First-principles data

formula; symmetry; case; method; remark; result
Cr3C2; Cmcm; V substituting for Cr (site 1 of 2), 1 in 18; r2SCAN meta-GGA; -; density of states within about 0.4 eV of the Fermi level 0.728 states/eV per atom
tetragonal Ag2AsBaBi(100); P4/nmm; film thickness 7.0 Å; HSEsol; doubtful; density of states within about 0.2 eV of the Fermi level 0.387 states/eV per atom
AlSiP3; Pnma; (100) surface, 8.8 Å film; SCAN; doubtful: the cells may differ in a second way, such as a distortion that only some of them made, so their differences needn't come from the stated change; electron affinity 4.28 eV
trigonal AgCu2Sb2Sr(10-10); P-3m1; film thickness 15.2 Å; HSE06 hybrid DFT; doubtful; work function 4.55 eV
tetragonal GeSi5VW2(110); I4mm; film thickness 6.8 Å; rMS-RPBEl; -; density of states within about 0.2 eV of the Fermi level 0.691 states/eV per atom
trigonal Cd2CsP2Rb(11-20); P-3m1; film thickness 8.8 Å; r2SCAN meta-GGA; -; theoretical smallest direct gap 1.326 eV
tetragonal Se4Ta; P4/mcc; -; DFT (PBEsol); -; volume 22.1 Å³/atom
4Hb-tantalum diselenide; -; indium substitutional on tantalum (In_Ta) (site 1 of 2), site fraction 1/16; DFT-LDA; doubtful: it includes the strain energy of another functional's geometry; substitution energy 2.51 eV